Simulation summary

Compound; Symmetry; Theory; Enthalpy of formation [eV/atom]
CdPt3; #65; r2SCAN; -0.24